Simulation summary

- unimolecular gas-phase decomposition of RuBr(CO)2 to RuBr(CO) + CO: B2GP-PLYP-D3(BJ)//ωB97X-D3(BJ) (remark: not checked against measurements; a ground state's spin is unsure) BDE(0 K) 2.36 eV
- unimolecular gas-phase decomposition of BH(PH3) to BH + PH3: B2GP-PLYP-D3(BJ)//ωB97X-D3(BJ) (remark: not checked against measurements) BDE(0 K) 0.92 eV
- the gas-phase dissociation LaCl3(NHMe2) → LaCl2(NHMe2) + Cl: ωB97M-V//ωB97X-D3(BJ) (remark: not checked against measurements) BDE(0 K) 5.75 eV
- gas-phase dissociation TaMeCl4 → TaMeCl3 + Cl: B2GP-PLYP-D3(BJ)//ωB97X-D3(BJ) (remark: not checked against measurements) BDE(0 K) 3.94 eV
- unimolecular decomposition of FeBr(CO)2(g) to Fe(CO)2(g) and Br(g): r2SCAN-D4//ωB97X-D3(BJ) (remark: not checked against measurements; the double hybrid and the other functionals disagree; a ground state's spin is unsure) BDE(0 K) 3.84 eV
- the gas-phase dissociation MoO2Cl → MoO2 + Cl: B2GP-PLYP-D3(BJ)//ωB97X-D3(BJ) (remark: not checked against measurements) BDE(0 K) 4.63 eV
- gas-phase dissociation FeCpH(CO)2 → FeCpH(CO) + CO: ωB97M-V//ωB97X-D3(BJ) (remark: not checked against measurements) BDE(0 K) 1.48 eV
- the gas-phase dissociation ScCl2(OEt) → ScCl(OEt) + Cl: B2GP-PLYP-D3(BJ)//ωB97X-D3(BJ) (remark: not checked against measurements) BDE(0 K) 5.27 eV
- the gas-phase dissociation MoOCl → MoO + Cl: r2SCAN-D4//ωB97X-D3(BJ) (remark: not checked against measurements) BDE(0 K) 4.72 eV
- the gas-phase dissociation BF2I → BF2 + I: PBE0-D3(BJ)//ωB97X-D3(BJ) (remark: not checked against measurements) BDE(0 K) 3.50 eV
- gas-phase dissociation VO(OiPr) → VO + OiPr: CCSD(T)//ωB97X-D3(BJ) (remark: not checked against measurements; some of this molecule's thresholds have a large triples correction) BDE(0 K) 4.22 eV
- unimolecular gas-phase decomposition of Zn(SH)2 to Zn(SH) + SH: B2GP-PLYP-D3(BJ)//ωB97X-D3(BJ) (remark: not checked against measurements) BDE(0 K) 3.51 eV